| Compound | Symmetry | Case | Functional | Remark | Result |
|---|---|---|---|---|---|
| PbMnCl2I2 | P2/m | atomically thin sheet, 2L | LDA (VWN)+U | - | net magnetization 0.83 μ_B/atom |
| ordered In0.4Ga0.6N | R3m | Sn atom occupying an In lattice site (site 1 of 2), x_Sn = 25% | r2SCAN | doubtful | total spin moment per cell 0.102 Bohr magnetons; highest spin moment of any atom 0.015 Bohr magnetons |